Calculated properties

According to PBEsol ΔSCF on r2SCAN geometries, the (O_S + Vac_Mo) complex in 2H-MoS2 [P63/mmc] (2H polytype, at the measured lattice, charge -2, atom: S with 1 S at 2.04 Å and 2 Mo at 2.40 to 2.42 Å, 1.7 Å from the defect) (remark: such values missed their lab check, which had only other elements) has a S 2p binding energy shift with respect to the pristine bulk of 0.32 eV.